DFT results

| compound | symmetry | system | theory | remark | result |
|---|---|---|---|---|---|
| NiPdI4 | C2/m | - | r2SCAN+U+rVV10 | - | hole effective mass along [010] 0.31 m_0; m_h* along c 9.5 m_0; effective mass of holes normal to the (100) plane 26 m_0 |
| AuGeAs | C2 | - | r²SCAN | - | Au a-axis RMS displacement at 298 K 0.091 Å; r.m.s. amplitude of vibration of gold parallel to the b axis at 298 K 0.074 Å; rms displacement of Au along c at 298 K 0.073 Å; Ge a-axis RMS displacement at 298 K 0.094 Å; r.m.s. amplitude of vibration of germanium parallel to the b axis at 298 K 0.077 Å; rms displacement of Ge along c at 298 K 0.074 Å |
| ScCrI6 | P-31m | - | r2SCAN + spin-orbit coupling | - | magnetocrystalline anisotropy K 0.097 MJ/m³; MCA energy 0.18 meV per magnetic atom |
| Th(NO3)2(OH)2·2H2O | C2/c | positive charge carriers (holes) | HSE06 + spin-orbit coupling | The holes are so heavy that they may hop rather than move in bands, which the calculation assumes | maximum S²σ/τ at 300 K 4.4 ×10¹⁰ W/(m K² s); maximum S²σ/τ at 600 K 4.2 ×10¹⁰ W/(m K² s); maximum S²σ/τ at 900 K 4.1 ×10¹⁰ W/(m K² s) |
| MoNiAsO | Pmmn | - | r²SCAN | - | mean Bader effective charge Q_B of Mo 1.53 e; mean Bader effective charge Q_B of Ni 0.02 e; mean Bader effective charge Q_B of As -0.47 e; mean Bader effective charge Q_B of O -1.08 e |
| RbNaNp2Br8 | P-1 | - | r2SCAN+rVV10 shifted to the HSE06 gap | - | lowest photon energy with direct absorption coefficient α_dir ≥ 10 μm⁻¹ 4.78 eV |
| monolayer InSe on Cu(100) | - | - | r2SCAN+rVV10 | - | vacuum level shift on adding the 2D layer -0.170 eV |
| AgCu2IrCl8 | P-1 | - | r2SCAN+U | - | EFG V_zz (Ir) 9.80 ×10²¹ V/m²; asymmetry parameter η of the Ir EFG tensor 0.64; magnitude of the Ir quadrupole coupling constant 193 MHz; maximum iridium nuclear quadrupole resonance (NQR) frequency 103 MHz |